Simulation summary

When Pca2₁ Hf$_{0.5}$Zr$_{0.5}$O$_{2}$ with 3.12% Mg on cation sites, compensated by vacancies on 1.56% of O sites ((111) growth plane, -3% biaxial strain, disorder represented by a single quasi-random Zr$_{16}$Hf$_{15}$MgO$_{63}$ supercell) is calculated with r2SCAN (remark: not checked against measurements), the lattice parameter a is 5.188 Å, the lattice constant b is 5.010 Å and the unit-cell edge c is 5.044 Å.
When the decomposition of the BH adsorbate to B and H adatoms on ruthenium (10$\bar{1}$1) is calculated with optB88-vdW//rev-vdW-DF2 (remark: not checked against measurements), the ΔE$_{r}$ (each adsorbed species calculated separately) is -0.36 eV.
When the reaction O-H* + SiMe3(NMe2) → O-SiMe3* + HNMe2 (first ligand exchange) on α-cristobalite SiO$_{2}$(101) terminated by 4.9 non-geminal single silanol groups per nm² (1.63 nm² surface cell) is calculated with RPBE//r2SCAN+rVV10 (remark: not checked against measurements), the adsorption energy prior to reaction, negative for binding is -0.02 eV, the E$_{rxn}$ (separated products vs. separated reactants) is -0.62 eV, the E(adsorbed products) − E(separated reactants), before desorption is -0.86 eV and the energy cost of desorbing the gaseous product from the surface is 0.24 eV.
We ran LAK on r2SCAN geometries on a Ga atom (with a share of the trapped electrons; neighbours O at 1.84, 1.88 and 1.91 Å; nearest metal In at 2.86 Å; 1.61 Å from the defect) at an O vacancy holding one H (charge -1; as H on metal; the missing O was bonded to 3 In; nearest metals Ga at 1.6 Å, In at 2.1 Å, In at 2.1 Å, In at 2.2 Å and In at 3.9 Å) in amorphous phase of In-Ga-Zn-O with 10:1:1 cation stoichiometry (remark: such values missed their lab check; a learned potential made the glass; it may ionize in a larger cell; metals trap two of the electrons, and in HSE06 such forms are almost never as stable as charge +1; the sign means little, as η is near 1) and found that its NQCC C_Q for Ga-71 is -12.6 MHz and its quadrupole asymmetry parameter η is 0.94.
We ran LAK on r2SCAN geometries on an O atom (neighbours Zn at 2.02 Å (which has 5 O), In at 2.09 Å (4 O), In at 2.32 Å (5 O), In at 2.33 Å (5 O); 2.53 Å from the defect) at an O vacancy (charge +2; the missing O was bonded to 1 In, 1 Ga and 1 Zn; nearest metals Zn at 2.1 Å, Ga at 2.4 Å, In at 2.5 Å, In at 3.0 Å and Zn at 3.0 Å) in amorphous phase of In-Ga-Zn-O with 4:2:3 cation stoichiometry (remark: such values missed their lab check; a learned potential made the glass) and found that its C_Q(¹⁷O) is -3.50 MHz and its quadrupole asymmetry parameter η is 0.45.
We ran ωB97X-D3(BJ) on gaseous HfCl2(OH)2⁺ (doublet, cation of: dichlorodihydroxohafnium) and found that its net atomic charge of hafnium in the Hirshfeld scheme is 1.01 e, its q$_{Hirshfeld}$ per Cl atom is 0.09 e, its Hirshfeld charge per hydroxo ligand is -0.10 e, its Hirshfeld spin density on Hf is 0.00, its per-atom Cl Hirshfeld spin population is 0.50 and its Hirshfeld spin per OH ligand is 0.00.
We ran r2SCAN+rVV10 on pyridine adsorbed on a free monolayer of WS2 (not dissociated, surface concentration 0.72E14 cm-2) and found that its shortest non-bonded adsorbate C to surface S distance is 3.39 Å.
When the gas-phase dissociative electron attachment e⁻ + HfOI → HfI + O⁻ is calculated with CCSD(T)//ωB97X-D3(BJ) (remark: not checked against measurements), the thermodynamic threshold (T = 0 K) is 6.21 eV.
When the reaction Ru(C6H6)(chd) → Ru(C6H6)* + chd (Ru(C6H6)(chd) = (benzene)(1,3-cyclohexadiene)ruthenium) on amorphous Si3N4 with 4.3 NH2 and 4.3 NH per nm² (1.16 nm² cell, gas at 10 Pa) is calculated with transition-state theory on rev-vdW-DF2//r2SCAN+rVV10 (remark: this method missed its lab check on sticking probabilities; a lower path may exist; an upper limit; from a constrained structure, not a true saddle; its edge-sharing tetrahedra may be unusually reactive; one patch of a glass that a learned potential made; the slab has a lower form; with estimated vibrations), the Arrhenius activation energy of the reaction from the adsorbed state at 250 °C is 2.55 eV, the log10 of the forward rate constant from the adsorbed state (s⁻¹) at 250 °C is -11.3 and the log10 of the probability of reaction per gas-surface collision at 250 °C is -22.7.
We ran HSE06 on r2SCAN geometries on a Zn atom (bonded to 4 O at 1.95 to 2.12 Å) in amorphous InZnO_x (In/Zn = 1/1) (quenched, defect-free, sample ID 1) (remark: such values missed their lab check; a learned potential made the glass; the sign means little, as η is near 1) and found that its electric quadrupole interaction constant C_Q(⁶⁷Zn) is -19.9 MHz.
When yttrium nickel boride (YNi$_{4}$B) (P6/mmm) (single-crystalline, (0001) top surface, in-plane current with I ⟂ [11$\bar{2}$0], specularity parameter p = 0 at all surfaces) is calculated with r2SCAN + a Boltzmann size-effect model (remark: not checked against measurements; its bulk resistivity comes from a calculation that missed its lab check), the ρ$_{film}$ (5 nm, 295 K) is 45.0 μΩ·cm, the ρ$_{film}$ (10 nm, 295 K) is 37.2 μΩ·cm and the ρ$_{film}$ (20 nm, 295 K) is 32.9 μΩ·cm.
We ran PW6B95-D3(BJ)//ωB97X-D3(BJ) on the gas-phase protolysis Pt(CH3)2(cod) + CH3OH → Pt(CH3O)(CH3)(cod) + CH4 (cod: 1,5-cyclooctadiene) (remark: the same calculation in ωB97M-V missed its lab check on activation energies) and found that its Δ‡H at 298 K (singlet PES, referenced to separated reactants) is 123.9 kJ/mol.
We ran r2SCAN+rVV10 on a C atom (bonded to 3 H and C) of gaseous iodoethane (EtI) (molecule in isolation) and found that its interatomic distance between bonded C and H atoms is 1.09 Å and its C-C bond distance is 1.51 Å.
When a Co-for-Ga substitution ($\mathrm{Co_{Ga}}$) in InGaZnO$_{4}$ (indium gallium zinc oxide) (P2/m) (Ga and Zn ordered in rows, charge 0, spin 2, about Cs symmetry, nucleus: Co with 5 O at 1.87 to 2.16 Å, part of the defect and with the most spin) is calculated with DD-PBE0 on HSE06 geometries, the spin-up minus spin-down electron count in the atom's Voronoi cell is 3.172 electrons.
We ran r2SCAN-D4//ωB97X-D3(BJ) on the gas-phase dissociative ionization e⁻ + GeCl3(StBu) → GeCl2(StBu) + Cl⁺ + 2 e⁻ (remark: not checked against measurements) and found that its thermodynamic threshold (T = 0 K) is 16.70 eV.
We ran ωB97M-V//ωB97X-D3(BJ) on the gas-phase dissociation AlH3(py)⁺ → AlH3 + pyridine⁺ (py: pyridine) (remark: not checked against measurements) and found that its reaction energy for dissociation at 0 K is 2.02 eV.